Simulation summary

With optPBE-vdW, we obtain for ScFeAl2 (Cmcm, No. 63) (spins ferromagnetic) a density of states within about 0.4 eV of the Fermi level of 0.920 states/eV per atom and a largest spin moment on one atom of 0.000 μB. With PBEsol+SOC, we obtain for Rh2CoBi (I4/mmm, No. 139) (spins up-up-down) a density of states within about 0.4 eV of the Fermi level of 1.034 states/eV per atom, a largest spin moment on one atom of 1.606 μB, a largest orbital moment on one atom, in size of 0.103 μB and an energy relative to the parallel start of 65.47 meV per Co atom. Calculations on W5MoN6 (P3m1, No. 156) (+2% biaxial strain in the (0001) plane, other dimensions held) with DFT (r2SCAN) yield a density of states within about 0.4 eV of the Fermi level of 0.687 states/eV per atom, an energy relative to the unstrained cell of 17.17 meV/atom and a mean in-plane stress, positive in tension of 11.20 GPa. With MS1, we obtain for SrRh2SiGe (Cm, No. 8) a density of states within about 0.4 eV of the Fermi level of 0.298 states/eV per atom. With DFT (r2SCAN), we obtain for Sc4TeS2 (Cmcm) (+0.5% biaxial strain in the (010) plane) a density of states within about 0.4 eV of the Fermi level of 0.576 states/eV per atom, an energy relative to the unstrained cell of 0.368 meV/atom and a mean in-plane stress, positive in tension of 0.582 GPa. With DFT (PBEsol), we obtain for Sr2FeMoO6 (P4/mmm, No. 123) (P4/mmm order with 33% unlike pairs) a density of states within about 0.4 eV of the Fermi level of 0.379 states/eV per atom, a spin polarisation near the Fermi level of -18.10 % and a largest spin moment on one atom of 2.978 μB. With vdW-DF-cx, we obtain for Pt3Rh2Al (Cmmm, No. 65) (on the lattice of Pt3Cu2Al) a density of states within about 0.4 eV of the Fermi level of 1.142 states/eV per atom. With DFT (PBEsol), we obtain for In6N3PAs2 (P3m1, No. 156) (P3m1 order with 8% unlike pairs) a density of states within about 0.4 eV of the Fermi level of 0.134 states/eV per atom and an energy relative to the P3m1 order with 33% unlike pairs of -10.85 meV/atom. With DFT (PBEsol), we obtain for Ti2CrIr2CuGa2 (P-4m2, No. 115) (P-4m2 order with 33% unlike pairs) a density of states within about 0.4 eV of the Fermi level of 0.740 states/eV per atom and an energy relative to the P-4m2 order with 100% unlike pairs of 119.6 meV/atom. Calculations on NiTi (P31m) (+2% uniaxial strain along [0001], other dimensions held) with DFT (PBEsol) (remark: doubtful: the average over energy may be far from the value at the Fermi level itself, and can even change the other way) yield a density of states within about 0.4 eV of the Fermi level of 1.177 states/eV per atom. With DFT (r2SCAN), we obtain for Ag2Sn2SiGeSe8 (C2, No. 5) a density of states within about 0.4 eV of the Fermi level of 0.362 states/eV per atom. With DFT (r2SCAN), we obtain for W2Mo4AlGa (P-1, No. 2) (Pmmm order) a density of states within about 0.4 eV of the Fermi level of 0.418 states/eV per atom. With N12, we obtain for Hf2TiPtSe8 (P2/m, No. 10) (at 2 GPa) (remark: doubtful: the average over energy may be far from the value at the Fermi level itself, and can even change the other way) a density of states within about 0.4 eV of the Fermi level of 0.263 states/eV per atom. With DFT-LDA, we obtain for Ti9Al3C2N (P-3m1, No. 164) (-2.4% biaxial strain in the (10-10) plane) a density of states within about 0.4 eV of the Fermi level of 0.747 states/eV per atom. Calculations on Pb2SnSi3C6 (P1, No. 1) with r²SCAN+rVV10+SOC yield a density of states within about 0.4 eV of the Fermi level of 0.091 states/eV per atom. Calculations on BaCa2Ag3O6 (C2/m, No. 12) with DFT-LDA yield a density of states within about 0.4 eV of the Fermi level of 0.177 states/eV per atom.